Q: What does ωB97M-V//ωB97X-D3(BJ) give for the electron-induced loss of a singly charged oxygen cation from gas-phase WOCl₂ leaving neutral WCl₂ and 2 free electrons (remark: not checked against measurements; a ground state's spin is unsure)?
A: The thermochemical threshold E_th(0 K) is 21.36 eV.

Q: What does B2GP-PLYP-D3(BJ)//ωB97X-D3(BJ) give for the gas-phase reaction e + AlBr → Br⁺ + Al + 2e (remark: not checked against measurements)?
A: The thermochemical threshold E_th(0 K) is 16.15 eV.

Task: estimate the CCSD(T)//ωB97X-D3(BJ) result for the gas-phase dissociative ionization e⁻ + SiEtF → SiF + C2H5⁺ + 2 e⁻ (remark: not checked against measurements).
Answer: thermochemical threshold E_th(0 K) 11.12 eV

Q: What does B2GP-PLYP-D3(BJ)//ωB97X-D3(BJ) give for the gas-phase ion-pair formation e⁻ + HNsBu2 → CH3CH2CHNHCH(CH3)CH2CH3⁺ + CH3⁻ + e⁻ (parent molecule: di-sec-butylamine) (remark: not checked against measurements)?
A: The thermochemical threshold E_th(0 K) is 8.26 eV.

Q: What does B2GP-PLYP-D3(BJ)//ωB97X-D3(BJ) give for the gas-phase ion-pair formation e⁻ + Ta(NtBu)(NMe2)2 → Ta(NMe2)2⁺ + NtBu⁻ + e⁻ (remark: not checked against measurements; a ground state's spin is unsure)?
A: The thermochemical threshold E_th(0 K) is 11.63 eV.

Q: What does ωB97M-V//ωB97X-D3(BJ) give for the gas-phase dissociative electron attachment e⁻ + CHCl=CHCl → CHClCH + Cl⁻ (parent molecule: (Z)-1,2-dichloroethylene) (remark: not checked against measurements)?
A: The thermochemical threshold E_th(0 K) is 0.47 eV.

Q: What does ωB97M-V//ωB97X-D3(BJ) give for the gas-phase dissociative ionization e⁻ + Hdmpd → CH3C(CH)CH3 + CH3CCH2⁺ + 2 e⁻ (parent molecule: 2,4-dimethyl-1,3-pentadiene)?
A: The thermochemical threshold E_th(0 K) is 12.06 eV.

Q: What does B2GP-PLYP-D3(BJ)//ωB97X-D3(BJ) give for the gas-phase dissociative electron attachment e⁻ + WCl(NH2) → WCl⁻ + NH2 (remark: not checked against measurements; a ground state's spin is unsure)?
A: The thermochemical threshold E_th(0 K) is 2.71 eV.